formula & system & theory & contribution of molybdenum 5s atomic orbitals to the molecular orbital that loses an electron on vertical ionization [%] & contribution of molybdenum 4d atomic orbitals to the molecular orbital that loses an electron on vertical ionization [%] & contribution of oxygen 2p atomic orbitals to the molecular orbital that loses an electron on vertical ionization [%] & share of the vertical-ionization hole orbital not accounted for by the isolated atoms' occupied shells [%] & RMS radius of the orbital vacated by vertical ionization [angstrom] \\
\hline
gaseous Mo(OMe) & name: methoxomolybdenum & ωB97M-V//ωB97X-D3(BJ) & 61 & 26 & 6 & 7 & 1.8 \\